Q: What does r2SCAN give for PtNi2Ge4 (R-3m, rhombohedral) (+2.4% biaxial strain in the (0001) plane, other dimensions held)?
A: The D(E) averaged from about 0.2 eV below to about 0.2 eV above EF is 0.340 states/eV per atom, the strain energy Es is 16.61 meV atom⁻¹ and the half-trace of the in-plane stress tensor (compression negative) is 6.809 GPa.

Task: estimate the PBEsol result for TiAu2 (I4/mmm, tetragonal) (-0.75% biaxial strain in the (110) plane) (remark: doubtful).
Answer: strain energy Es 2.630 meV atom⁻¹

Q: What does r2SCAN give for Fe2Ru9Zn (P4/mmm) (remark: doubtful)?
A: The net magnetization is 0.13 μB per atom.

Task: estimate the r2SCAN result for In5Al2Sb7 (I-4m2, tetragonal) (on the lattice of Ga5Al2Sb7).
Answer: calculated minimum vertical band gap 0.825 eV

Q: What does PBEsol give for MgPd6Al (P4/mmm)?
A: The calculated bandgap is 0.00 eV.

Task: estimate the r2SCAN result for alpha-BaCu2Se2 (+3% biaxial strain in the (001) plane, other dimensions held).
Answer: avg. NN distance rNN 2.643 Å, minimum first-shell distance around Ba 3.223 Å and distance from Ba to its farthest first-shell neighbor 3.737 Å

Task: estimate the PET-OMat-S (machine-learned potential) result for KInBiH (P3m1).
Answer: V/N 30.7 Å^3/atom

Q: What does r2SCAN give for CaMgCo2Si2 (P-3m1) (at 9 GPa)?
A: The V/N is 14.8 Å^3/atom.

Q: What does PBEsol give for Au5In2Sn2 (P-3m1, trigonal) (at 0.5 GPa)?
A: The V/N is 21.2 Å^3/atom.

Task: estimate the PBEsol result for Gd4PtHg2Ga (Pmmm, orthorhombic) (-2.25% uniaxial strain along [010]).
Answer: cell length a 3.626 Å, b lattice parameter 6.915 Å, lattice constant c 7.429 Å, theoretical density 11.54 g cm⁻³, avg. NN distance rNN 3.069 Å and minimum first-shell distance around Gd 3.018 Å

Q: What does LAK give for BaYLiTe3 (P2_1/m, monoclinic) (on the lattice of BaYLiSe3)?
A: The conduction-band effective mass is 0.38 m0.

Task: estimate the r2SCAN+rVV10 result for Sn3Se2Te (P-3m1, trigonal) (started as P3m1).
Answer: energy relative to the P-3m1 phase 0.00 meV atom⁻¹

Q: What does MACE-MPA-0 (machine-learned potential) give for CrRh5 (Cmmm)?
A: The polycrystalline shear modulus in the Voigt-Reuss-Hill approximation is 148.0 GPa, the Hill-averaged Young's modulus is 374.8 GPa, the Poisson's ratio (Voigt–Reuss–Hill average) is 0.267, the vL (polycrystal) is 6.426 km s⁻¹, the S-wave velocity of the polycrystalline material is 3.625 km s⁻¹ and the θD from the mean sound velocity is 499.0 K.

Q: What does vdW-DF2 give for ZnPb2S2Se (C2, monoclinic)?
A: The V/N is 28.6 Å^3/atom.

Q: What does HSE06+D3(BJ) give for C24H12Cl4N4O2S8 (P-1, triclinic) (at 3 GPa)?
A: The calculated bandgap is 0.00 eV.

Q: What does PBEsol+DMFT give for CaMgCo4 (F-43m) (+0.75% uniaxial strain along [001])?
A: The highest long-lived on-site d-electron moment in the paramagnetic (PM) phase is 0.704 μ_B, the max. d-shell μ_inst is 1.519 μ_B and the quasiparticle mass enhancement is 2.425.

Task: estimate the MACE-MPA-0 (machine-learned potential) result for CrPt4 (I4/m, tetragonal) (remark: not the ground state).
Answer: V/N 15.1 Å^3/atom

Task: estimate the SevenNet-0 (machine-learned potential) result for Y2Hf2Ir3 (R-3m, rhombohedral) (remark: doubtful: it relaxed to a cell whose proportions differ from the given one's by over 8%).
Answer: K0 79 GPa

Task: estimate the r2SCAN result for YMnRh2 (Pmmm, orthorhombic).
Answer: net magnetization 0.00 μB per atom

Q: What does r2SCAN give for Ti6ZnSn (P4/mmm, tetragonal) (+1.5% biaxial strain in the (001) plane)?
A: The D(E) averaged from about 0.2 eV below to about 0.2 eV above EF is 1.090 states/eV per atom, the strain energy Es is 3.560 meV atom⁻¹ and the half-trace of the in-plane stress tensor (compression negative) is 2.368 GPa.

Q: What does N12 give for FePdCu2 (I-4m2, tetragonal) (spins parallel)?
A: The V/N is 12.5 Å^3/atom.

Q: What does WC give for ZnInPO (Pmc2_1, orthorhombic) (-0.75% uniaxial strain along [100])?
A: The D(E) averaged from about 0.2 eV below to about 0.2 eV above EF is 0.087 states/eV per atom.

Task: estimate the r2SCAN result for Ba2MgF6 (I4/mmm, tetragonal).
Answer: formation energy per atom -4.10 eV per atom

Task: estimate the DD-PBE0 result for Sr2NiPtO6 (P-3m1, trigonal).
Answer: calculated minimum vertical band gap 2.557 eV